First-principles data

bilayer of H-WSTe (Te-W-S from the bottom) on H-WSTe (S-W-Te from the bottom) in AbA CbC stacking, sites labeled bottom to top, uppercase for anions and lowercase for cations by optB86b-vdW (remark: not checked against measurements) -> valence band edge Ev relative to the vacuum above the top surface -5.897 eV, conduction band minimum relative to the top vacuum level -4.765 eV
bare CoSi₂(111) slab whose topmost trilayer is Si–Co–Si, Cl atom (in Cl3Nb; bonded to Nb, and to Si of the surface; one of 2 alike) of reacted NbCl5 (split into Cl3Nb (on Co and Si) and 2 × Cl (on Si)), adsorption density 0.91 nm⁻² by r2SCAN on r2SCAN+rVV10 geometries (remark: other products may be lower) -> atoms-in-molecules (AIM) charge on Cl in the ground state -0.68 e, final-state Bader charge of Cl, including the core-hole charge -0.08 e, adsorbate Bader electron gain in the core-hole state (overstates charge transfer) 0.62
non-crystalline In-Zn oxide of metal composition In:Zn = 1:2, O atom (bonded to 4 Zn; 2.61 Å from the defect) at an O vacancy holding two H (charge +2; as one H on metal and a hydroxyl; the missing O was bonded to 1 In and 3 Zn; nearest metals Zn at 1.9 Å, Zn at 2.0 Å, In at 2.2 Å, Zn at 2.2 Å and Zn at 2.8 Å) by r2SCAN (remark: such values missed their lab check; a learned potential made the glass) -> ¹⁷O quadrupole coupling constant (C_Q) -2.54 MHz, asymmetry ηQ of the quadrupole coupling tensor 0.35
H-terminated Si(111) (one H per surface Si atom), etch step (*Si)SiBr3 + HBr(g) → *SiH + SiBr4(g) (HBr breaking the last Si-Si back bond; once the site has reacted with 2 HBr), 1.15 nm² supercell by HSE06-D3(BJ)//r2SCAN+rVV10 (remark: not checked against measurements) -> E_ads = E(surface + reactant) − E(surface) − E(reactant) -0.27 eV
β-Ga₂O₃, vacancy on the O sublattice complexed with a Zr-on-Ga substitution, with the Ga site 6-coordinated by O (⟨d⟩ = 2.00 Å) and the O site 3-coordinated by Ga (⟨d⟩ = 1.87 Å), net spin moment 0 μ_B at q = +1, 1 μ_B at q = 0 by HISS (remark: the pair isn't bound at some charges; the host also self-traps holes; from an extrapolated curve; such barriers missed their lab check, and real ones can be far lower) -> Marcus hole-capture barrier, q = 0 2.12 eV
reaction [Hg(C₃H₄N₂)(H₂O)₅]²⁺ + C₃H₄N₂ ⇌ [Hg(C₃H₄N₂)₂(H₂O)₂]²⁺ + 3 H₂O in aqueous solution, ligand, in any protonation state: pyrazole by PBE0-D3(BJ)/SMD//B3LYP-D4 with no outer waters (remark: the same calculation in ωB97M-V/SMD missed its lab check; the method's mean absolute error on like measurements is 10.0 log units) -> log10 K_assoc at T = 25 °C 10.3
amorphous indium gallium zinc oxide with an atomic ratio of In:Ga:Zn = 1:1:2, O atom (bonded to 1 In and 2 Ga; 3.35 Å from the defect) at an O vacancy holding one H (charge -1; as H on metal; the missing O was bonded to 1 Ga and 2 Zn; nearest metals Zn at 1.6 Å, Ga at 1.7 Å, Zn at 2.1 Å, Zn at 3.2 Å and Ga at 3.3 Å) by HSE06 on r2SCAN geometries (remark: such values missed their lab check; a learned potential made the glass; it may ionize in a larger cell; metals trap two of the electrons, and in HSE06 such forms are almost never as stable as charge +1) -> ¹⁷O quadrupole coupling constant (C_Q) 5.95 MHz
low-cristobalite SiO₂ (101) facet terminated by single silanols at 4.9/nm², C atom (in C6H16HfN2; bonded to 3 H and N; one of 2 alike) of the adsorbed product of the step O-H* + O-Hf(NEtMe)3* → (O)2Hf(NEtMe)2* + HNEtMe (earlier: Hf(NEtMe)4 binds at O-H and loses NEtMe as HNEtMe), adsorption density 0.61 nm⁻² by r2SCAN ΔSCF on r2SCAN+rVV10 geometries (remark: not checked against measurements; the product may have lower forms) -> core-level C 1s binding-energy shift relative to C bonded to 3 H and N in gaseous Hf(NEtMe)4, a mean over 4 such atoms 0.42 eV, initial-state effect on the C 1s CLBE shift, referenced to C bonded to 3 H and N in Hf(NEtMe)4 vapor, mean over 4 such atoms 0.74 eV, C 1s CLS final-state contribution (ref. C bonded to 3 H and N, gaseous Hf(NEtMe)4, mean over 4 such atoms) -0.32 eV
bare Ti(0001), Si atom (in C5H14NSi; bonded to N and 3 C) of reacted SiMe3(NMe2) (split into C5H14NSi (on Ti) and H (on Ti)), coverage 0.84 per nm² by RPBE ΔSCF on r2SCAN+rVV10 geometries (remark: its lab check passed, but had no case like this; other products may be lower) -> Si 2p3/2 core-level binding energy (CLBE, Fermi-level reference, aligned to one measured peak) 101.35 eV
initial intermediate in aqueous-phase Ge–O bond breaking by HF₂⁻ in the Ge(OH)–OGeOH cluster model of GeO, 3 further explicit waters, etchant at 1 mol/L, associative path; at this point: adduct by B3LYP-D4/C-PCM -> d(Ge–O) for the bond to the leaving group 1.911 angstrom, Ge-F bond length (entering group) 1.929 angstrom, ∠(new bond, bond to LG) 92 °
heavily Zn-doped 4H-SiC (P6_3mc) with 2.78% substitution on the Si sublattice (1.3×10²¹ cm⁻³), neutral impurity under periodic boundary conditions, hexagonal-layer site surrounded by 4 C, site-symmetry group 3m, cell held at the undoped r2SCAN lattice, without spin-orbit coupling by HSE06 on r2SCAN geometries (remark: not checked against measurements; another form is close in energy, and other methods may prefer it) -> change in energy on doping of the lowest minority-spin level arising from the splitting of the conduction band edge 0.074 eV, spectral weight of the lowest level of the split conduction band edge (minority spin) 72 %, shift of the second-lowest minority-spin CBM-derived level upon doping 0.322 eV, spectral weight of the second-lowest CBM-derived level (minority spin) 24 %
amorphous InGaZnO4 of low density (5.24 g/cm³), O atom (bonded to 1 In, 1 Ga and 1 Zn; 3.34 Å from the defect) at interstitial H (charge -1; as a hydroxyl; nearest metals Zn at 2.6 Å, In at 2.7 Å, Ga at 3.4 Å, Ga at 3.5 Å and Zn at 3.6 Å) by r2SCAN (remark: not checked against measurements; a learned potential made the glass; metals trap two of the electrons, and in HSE06 such forms are almost never as stable as charge +1; includes a lasting rearrangement of the glass; without the cell's charged background, about 0.2 eV higher per unit of positive charge; with the core hole its sign may differ) -> O 1s BE shift (initial state only) vs. mean O BE of the defect-free film -0.14 eV, initial-state O 1s core-level binding energy shift relative to the same atom in the defect-free structure -0.01 eV
Mo(110), with half a layer of O in threefold hollows (2×1), C atom (in C13H17HfO; bonded to 3 H and C; 4.8 Å above the adsorbate-free surface's top heavy atom) of reacted Hf(MeCp)2Me(OMe) (split into C13H17HfO (on Mo and O) and CH3 (on Mo)), coverage 0.55 per nm² by RPBE ΔSCF on r2SCAN+rVV10 geometries (remark: its lab check passed, but had no case like this; other products may be lower; the hole is probably overscreened in this small cell; a charge-transfer final state, so the main line may lie higher) -> C 1s core-level binding energy (CLBE, Fermi-level reference, aligned to one measured peak) 285.99 eV
[TiO(C₉H₇NO)(H₂O)₄]²⁺(aq), distorted octahedral, singlet, ligand bound by 1 phenolic O, protonated at ring N; ligand, in any protonation state: 8-hydroxyquinolinate by ωB97M-V/SMD//B3LYP-D4 with no outer waters -> HOMO energy -8.619 eV, E_LUMO (possibly a diffuse state) -0.671 eV, ΔE_solv (continuum model) -874.2 kJ mol⁻¹, molecular dipole moment referenced to the center of mass 20.93 D
4H-CSi, F at an interstitial site complexed with a B-on-C substitution, 4H polytype, charge state +2, point group Cs by HSE06 at r2SCAN's lattice -> length of the defect's B-F bond 1.389 angstrom
reaction Ni(CH2CHCH2)(Cp)* → Ni(Cp)* + CH2CHCH2* on Ni/Si-terminated NiSi(111) precovered with 7.8 Ni per nm², 1.16 nm² surface supercell by RPBE//rev-vdW-DF2 (remark: an adsorbed state may be short-lived; the barrier may be far too high, as the top wasn't joined to the reactant; a lower path, on which other bonds change too, may exist; no saddle, as the path falls straight to the products; the top lies below the separated reactants or products) -> barrier along the proposed path, relative to the adsorbed reactant -0.02 eV
TiSi (Pnma), dissolved Fe, rich limits set by the pure elements or spontaneous vacancies, ignoring other compounds by PBEsol on r2SCAN geometries (remark: not checked against measurements) -> activation energy for interstitial diffusion at equilibrium under Ti-rich conditions, referenced to the most stable site 3.54 eV, activation energy for interstitial diffusion at equilibrium under Si-rich conditions, referenced to the most stable site 3.00 eV
tetragonal SrTiO3 (I4/mcm), Al on Ti's site next to F on O's site, charge +1, spin 1/2, on the O site with 4 Sr and 2 Ti at a mean 2.49 Å, about C1 symmetry, nucleus: Sr with 11 O at 2.68 to 2.82 Å and 1 F at 2.94 Å, 2.72 Å from the atom with the most spin by PBEsol on HSE06 geometries (remark: some of the distortion may be the host's own) -> atomic spin population (Voronoi partitioning) -0.002 electrons
SiH₃Cl* → SiH₃* + Cl* on O-precovered, Si-terminated tetragonal WSi₂(112) (12.9 O/nm²), 1.24 nm² surface supercell by optB88-vdW//rev-vdW-DF2 (remark: the same calculation in rev-vdW-DF2 missed its lab check on clean surfaces' barriers; the surface itself rearranges; may include a further rebuilding of the surface; it binds differently on the clean surface) -> coverage-induced shift of the transition-state energy from its clean-surface value, both relative to the gas phase 1.06 eV
hydroxylated monoclinic HfO₂ (1̄11) facet with 2.3 terminal OH and 2.3 μ-OH groups per nm², C atom (in C8H19HfO3; bonded to O and 3 C; one of 2 alike) of the adsorbed product of the step O-Hf(OtBu)3* + H2O → O-Hf(OH)(OtBu)2* + tBuOH (earlier: Hf(OtBu)4 binds at O-H and loses OtBu as tBuOH), adsorption density 0.76 nm⁻² by r2SCAN on r2SCAN+rVV10 geometries (remark: the product may have lower forms) -> atoms-in-molecules (AIM) charge on C in the ground state 0.59 e, final-state Bader charge of C, including the core-hole charge -0.51 e, adsorbate Bader electron gain in the core-hole state (overstates charge transfer) 0.14, spread of initial-state C 1s binding-energy shifts over like sites (maximum minus minimum) 0.26 eV
BN (F4̄3m), Si-on-B substitution, charge 0, spin 1/2, about C3v symmetry, nucleus: Si with 4 N at 1.68 to 1.69 Å, part of the defect and with the most spin by DD-PBE0 on HSE06 geometries (remark: this charge is never the stable one; the cell is far too small for this state) -> atomic spin population (Voronoi partitioning) 0.042 electrons
H₃O⁺-assisted Si–O bond cleavage by H₃PO₄ in the low-k organosilicate cluster model Si(CH₃)₂(OH)-OSiH₃ in aqueous solution, 3 additional explicit water molecules, 1 M preassociated etchant, direct pathway without adduct formation by r2SCAN-D4/SMD//B3LYP-D4 (remark: this method missed its lab check) -> maximum Gibbs energy rise from the reactants or any minimum to a later transition state at 25 °C 85.5 kJ mol⁻¹, per-bond log10 TST rate (rate in s⁻¹) for 1 M preassociated etchant at T = 25 °C -2.2
the gas-phase protolysis ReF6 + (CH3)2NNH2 → Re(CH3N(CH3)NH)F5 + HF by r2SCAN-D4//ωB97X-D3(BJ) (remark: the same calculation in ωB97M-V missed its lab check on transition metals' reaction enthalpies; strong spin-orbit coupling is left out) -> enthalpy of reaction at 298 K -86.2 kJ mol⁻¹
adsorbate-free RuO₂(110), ordered monolayer of the alcohol C4H10O (R-OH → RO* + H*, R = butyl, H* on a surface anion), 2-molecule cell, 5.1 molecules/nm² by BEEF-vdW on rev-vdW-DF2 geometries (remark: not checked against measurements; r2SCAN+rVV10's magnetism here may be an artefact) -> work function of the bare surface 5.78 eV
gas-phase electron-impact dissociative ionization e + SnCl₄(PH₃) → SnCl₃(PH₃)⁺ + Cl + 2e by CCSD(T)//ωB97X-D3(BJ) (remark: not checked against measurements) -> thermodynamic threshold energy at 0 K 10.36 eV
CH₃C(CH₃)CH₃ adsorbate on NiAl(100), Al-terminated by rev-vdW-DF2 (remark: this method missed its lab check) -> energy of formation from CH₄(g) and H₂(g) 1.61 eV
amorphous In-Zn oxide (In:Zn = 5:1), In atom (with a share of the trapped electrons; neighbours O at 2.14, 2.18, 2.23, 2.32 and 2.45 Å; nearest metal In at 3.03 Å; 2.69 Å from the defect) at interstitial H (charge -1; as a hydroxyl; nearest metals In at 2.6 Å, In at 2.7 Å, In at 2.7 Å, In at 3.0 Å and In at 3.1 Å) by r2SCAN (remark: a learned potential made the glass; it may ionize in a larger cell; metals trap two of the electrons, and in HSE06 such forms are almost never as stable as charge +1; includes a lasting rearrangement of the glass) -> change in atomic-sphere s occupancy Δns (same atom, with the defect minus without) 0.11
gaseous RuCl2(CO)3, name: tricarbonyldichlororuthenium by binary-encounter-Bethe (BEB) theory on G0W0 levels//ωB97X-D3(BJ) (remark: not checked against measurements) -> σ_max (total electron-impact ionization) 21.0 Å², E(σ_max) for electron-impact ionization 80 eV
MFM capacitor of tetragonal (P4mm) PbZr₀.₅Ti₀.₅O₃ (001) with its Rh-terminated RhAl(001) top and bottom electrodes shorted, 16 cation planes thick, ending in (Zr,Ti)O2 below and PbO above, ordered alloy, CsCl-type RhAl strained to fit the film, abrupt single-domain model, polarized toward the top interface, at the interface that the polarization points away from by r2SCAN+rVV10 (remark: not checked against measurements; the electrode is strained by up to 5.2%) -> density of atomic contacts across the interface between film-side O and electrode-side Rh 12.6 per nm², minimum O(film)–Rh(electrode) interatomic distance d_min 2.05 angstrom, average O(film)–Rh(electrode) contact distance 2.05 angstrom, density of atomic contacts across the interface between film-side Zr and electrode-side Rh 12.6 per nm², minimum Zr(film)–Rh(electrode) interatomic distance d_min 3.09 angstrom, average Zr(film)–Rh(electrode) contact distance 3.10 angstrom
MgO, migration of the Au interstitial, path: the lowest for long-range travel, charge -1 by PBEsol (remark: a rival form or path lies close; not checked against measurements) -> migration volume (positive if pressure raises the barrier) 1.3 Å³, rate of change of the diffusion barrier with equibiaxial tensile strain in the (001) plane, lowest value over orientations -294 meV/%, maximum ∂Em/∂ε_biax over orientations, (001) plane, tensile strain positive 143 meV/%, min. dE_m/dε over orientations (uniaxial stress ∥ [110], tensile ε > 0) -174 meV/%, max. dE_m/dε over orientations (uniaxial stress ∥ [110], tensile ε > 0) 73 meV/%
Cl diffusion along the coincidence interface of Cu(111) with Ta-terminated trigonal Ta2N(0001), surface cell ratio 13:9, misorientation 13.9°, ε1 = -1.2% and ε2 = -1.2% in Ta₂N by r2SCAN (remark: this method missed its lab check; an idealized interface) -> energy change on segregation from the lowest-energy site in bulk Cu (negative if energetically favourable) -0.93 eV
atomic Cl adsorbed on Si-terminated NiSi2(111) precovered with 9.5 Cl per nm², 1.15 nm² cell by rev-vdW-DF2 (remark: the surface itself rearranges) -> adsorbate net charge from Bader charge analysis -0.62 e, adsorption-induced work function shift Δφ -0.04 eV, top harmonic vibrational frequency of the adsorbed species 296 cm⁻¹